First-principles data

HSE06@PBE gives a neutral vacant Sn site in ZnSnAs2 (zinc tin arsenide) (P3m1) (cell size N_atoms = 36) a net spin moment of the cell of 0.000 μB and a largest spin moment on one atom of 0.000 μB.

PBE predicts that a neutral vacant Al site (site 2 of 3) in Ga2Al3P2As3 (Cm) (cell size N_atoms = 30) (remark: doubtful: the moment doesn't fit the electron count, so bands are partly filled on this k-mesh) has a net spin moment of the cell of 1.369 μB and a largest spin moment on one atom of 0.197 μB.

PBE gives a neutral Ga-on-Sb antisite (next to 2 Ga and 2 In) in InGa2Sb3 (Cm) (cell size N_atoms = 30) (remark: doubtful) a net spin moment of the cell of 0.245 μB and a largest spin moment on one atom of 0.030 μB.

PBE gives Ti at the Y position in LaYAl2O6 (R32) (site fraction 1/4) a net spin moment of the cell of 1 μB and a largest spin moment on one atom of 0.907 μB.

PBEsol gives Al substituting for Si in willemite-II Si3N4 (I-43d) (1 in 12) a net spin moment of the cell of 0.998 μB and a largest spin moment on one atom of 0.064 μB.

LDA gives a neutral vacant Zn site (site 3 of 3) in Zn3In2S6 (P3m1) (cell size N_atoms = 33) (remark: doubtful: the moment doesn't fit the electron count, so bands are partly filled on this k-mesh) a net spin moment of the cell of 0.808 μB and a largest spin moment on one atom of 0.082 μB.

r2SCAN predicts that Cl at the S position (site 2 of 2) in Cd3SSeTe (P3m1) (site fraction 1/6) (remark: doubtful) has a net spin moment of the cell of 0.482 μB and a largest spin moment on one atom of 0.022 μB.

LDA gives a neutral vacant Ba site (site 1 of 3) in 6H-Ba4Ta2O9 (P63/m) (cell size N_atoms = 30) a net spin moment of the cell of 2 μB and a largest spin moment on one atom of 0.280 μB.

PBEsol gives N substituting for O (4-fold site) in Sc2O3 (P-3m1) (1 in 18) a net spin moment of the cell of 1 μB and a largest spin moment on one atom of 0.430 μB.

PBEsol predicts that a neutral Mg vacancy (next to 4 Te) in CdMg3SeTe3 (Pmm2) (32-atom cell) (remark: doubtful) has a net spin moment of the cell of 0.245 μB and a largest spin moment on one atom of 0.042 μB.

r2SCAN gives Ga at the Pb position in PbF2 (lead(II) fluoride) (Immm) (1-in-8 doping, with +1.6% equibiaxial strain parallel to (110)) (remark: doubtful) a net spin moment of the cell of 1 μB.

r2SCAN gives Hf substituting for In in In2Ga5P7 (Imm2) (1 in 4) (remark: doubtful: the moment doesn't fit the electron count, so bands are partly filled on this k-mesh) a net spin moment of the cell of 0.564 μB and a largest spin moment on one atom of 0.149 μB.

MS2 predicts that Ga7FeSe8 (Cm) (middle dopant–dopant configuration) (remark: doubtful: the moment doesn't fit the electron count, so bands are partly filled on this k-mesh) has a net spin moment of the cell of 7.774 μB and a largest spin moment on one atom of 3.151 μB.

optB86b-vdW predicts that Mn at the Cu position (site 1 of 2) in kesterite CZTSe (I-4) (1-in-8 doping, with +2.4% equibiaxial strain parallel to (001)) (remark: doubtful: the moment doesn't fit the electron count, so bands are partly filled on this k-mesh) has a net spin moment of the cell of 4.445 μB and a largest spin moment on one atom of 4.022 μB.

mBJ gives a neutral vacant Mg site in RbMgBO3 (P63/mmc) (cell size N_atoms = 36) a net spin moment of the cell of 2 μB and a largest spin moment on one atom of 0.169 μB.

r2SCAN predicts that H at the O position (next to 3 Ca and 3 Sr) in Sr2CaO3 (P-3m1) (-2.4% biaxial strain in the (0001) plane (cubic {111}), 1 in 12 substituted) (remark: doubtful) has a net spin moment of the cell of 0.000 μB and a largest spin moment on one atom of 0.000 μB.

PBE+D3(BJ) gives a neutral H interstitial defect in Si2CO6 (C2) (cell size N_atoms = 36) a net spin moment of the cell of 1 μB and a largest spin moment on one atom of 0.414 μB.

PBEsol predicts that N at the O position (site 1 of 2) in TiO2 (titanium dioxide) (Imma) (5% N doping, +3% biaxial strain in the (100) plane) has a net spin moment of the cell of 1 μB and a largest spin moment on one atom of 0.505 μB.

LDA gives a neutral N interstitial in Sc2InN3 (P-3m1) (under +3% of biaxial strain in the (0001) plane ({111} on the underlying cubic axes), 24-atom cell) a net spin moment of the cell of 1 μB and a largest spin moment on one atom of 0.164 μB.

PBE predicts that a neutral vacant P site in zinc-blende aluminum phosphide (cell size N_atoms = 54) (remark: doubtful: the moment doesn't fit the electron count, so bands are partly filled on this k-mesh) has a net spin moment of the cell of 0.747 μB and a largest spin moment on one atom of 0.031 μB.

r2SCAN gives Se substituting for Cl (4-fold site) in Rb3Cr2Cl9 (P63/mmc) (1 in 18) a net spin moment of the cell of 11 μB and a largest spin moment on one atom of 2.649 μB.

PBE gives O at the N position in B2PN (P-4m2) (site fraction 1/8) (remark: doubtful) a net spin moment of the cell of 0.106 μB and a largest spin moment on one atom of 0.014 μB.

HSE06 gives S at the P position (next to 4 Ga) in InGa2P2As (P3m1) (site fraction 1/8) (remark: doubtful) a net spin moment of the cell of 0.000 μB and a largest spin moment on one atom of 0.000 μB.

PBE+D3(BJ) gives Hf substituting for W in WMoO4 (P-6m2) (1 in 4) (remark: doubtful) a net spin moment of the cell of 0.113 μB and a largest spin moment on one atom of 0.016 μB.